Calculated properties

Formula; Symmetry; System; Theory; Remark; Result
ordered GeSe0.25S0.75; P-1; substitutional aluminum on the germanium site (Al_Ge), ordered compound, not a random alloy, Wyckoff site 2i, 3 × S at d_avg = 2.44 Å; HSE06 hybrid DFT; "a charge may not be stable; not checked against measurements"; "(1+/0) thermodynamic transition level above the valence band edge 0.79 eV; (1+/0) thermodynamic transition level below the conduction band edge 0.85 eV; (0/1-) thermodynamic transition level above the valence band edge 0.82 eV; (0/1-) thermodynamic transition level below the conduction band edge 0.81 eV"
near-interface V_Si at the polar faces of 4H-SiC under nitrided SiO2; -; 6.4 Å into the 4H-SiC from interface 2, the C face, (000-1), of 4H-SiC against nitrided SiO2, at a site bonded to 4 C; HSE06 hybrid DFT; one site in one model; "integrated spin density in charge state -2 2 μB; shortest C–C internuclear distance across the vacancy with defect charge q = -2 3.33 Å; largest atomic Hirshfeld spin population, on C, charge state -2 0.54 μB"
amorphous In-Ga oxide (In:Ga = 3:1); -; In atom (bonded to 5 O at 2.06 to 2.32 Å), defect-free, quenched sample 6; HSE06 on r2SCAN geometries; "such values missed their lab check, which had only other elements; a learned potential made the glass"; quadrupole coupling constant C_Q of ¹¹⁵In 140 MHz
gas-phase dissociation Mo(CO)5(thf) → Mo(CO)4(thf) + CO; -; thf: tetrahydrofuran; B2GP-PLYP-D3(BJ)//ωB97X-D3(BJ); not checked against measurements; bond cleavage energy at 0 K 1.52 eV
gallium nitride; -; arsenic–phosphorus defect pair (As_N–P_N), charge +1, spin 1/2, about C1 symmetry, nucleus: P with 4 Ga at 2.23 to 2.28 Å, part of the defect, 3.0 Å from the atom with the most spin; HSE06 hybrid DFT; the isotropic part lacks core polarization; "³¹P HFC Axx (principal value of smallest magnitude) 67.0 MHz; ³¹P hyperfine parameter Ayy (principal value of intermediate magnitude) 70.1 MHz; largest-magnitude eigenvalue of A(³¹P) 386 MHz"
bare (001) surface of monoclinic HfO2; -; N atom (bonded to H and 2 C, and to Hf of the surface) of intact adsorbed HNMe2, θ = 0.95 nm⁻²; HSE06 ΔSCF on r2SCAN+rVV10 geometries; "its lab check passed, but had no case like this; the surface is metastable, as it has a lower form"; N 1s core-level binding energy (CLBE, from the surface's pre-adsorption vacuum level, aligned to one measured peak) 405.96 eV
gaseous MnCp(C2H4)(CO)2⁻; -; doublet, in loosely held pieces, anion of: dicarbonyl(cyclopentadienyl)(ethylene)manganese; ωB97X-D3(BJ); -; shortest Mn–C interatomic distance 1.761 Å
reaction of gaseous ZrBr4 with 8 SiH3Cl(g) to give solid ZrSi2, 2 SiBr2(g), 4 SiCl2(g) and 12 H2(g); -; -; optB88-vdW//rev-vdW-DF2; this method missed its lab check, putting depositions too far uphill; "electronic energy change of the reaction, ΔE 8.44 eV; reaction free energy at 200 °C with each gas at 1 bar 2.60 eV; reaction free energy at 300 °C with each gas at 1 bar 1.52 eV; reaction free energy at 400 °C with each gas at 1 bar 0.43 eV"
alpha-alumina; -; carbon–calcium defect pair (C_Al–Ca_Al), charge -3, spin 1/2, about C1 symmetry, nucleus: O with 1 C at 1.41 Å, 2 Al at 1.85 to 1.92 Å and 1 Ca at 2.12 Å, 1.41 Å from the atom with the most spin; HSE06 hybrid DFT; -; "isotropic hyperfine parameter a for ¹⁷O -16.5 MHz; uniaxial hyperfine constant b of the oxygen-17 nucleus (A∥ = a + 2b) -11.2 MHz; nuclear quadrupole coupling constant of ¹⁷O -7.75 MHz; asymmetry parameter of the electric-field-gradient (EFG) tensor 0.53; Voronoi spin population of the atom 0.061 electrons; atomic s spin population ρs (PAW sphere) 0.002 electrons"
indium phosphide; -; nitrogen–oxygen defect pair (N_P–O_P), charge +1, atom: In with 1 N at 2.19 Å and 2 P at 2.54 Å, 2.2 Å from the defect; r2SCAN meta-GGA; -; "ground-state q_Bader(In) 0.98 e; change in In Bader charge relative to the perfect crystal 0.16 e"
polar orthorhombic (Pca21) HfO2 with Sc on 6.25% of the cation sites and W on 3.12% of the cation sites; -; stress-free, one quasi-random Hf29Sc2WO64 cell, uniform polarization reversal through the tetragonal structure; r2SCAN+rVV10; -; "volume per cation at the transition state 33.17 Å^3; calculated band gap (at the transition state) 3.19 eV"
ligand redistribution WBr5(g) + SiCl4(g) → WBr4Cl(g) + SiBrCl3(g); -; -; ωB97M-V//ωB97X-D3(BJ); "not checked against measurements; strong spin-orbit coupling is left out"; activation enthalpy at 298 K relative to the separated reactants on the doublet surface 89.9 kJ mol⁻¹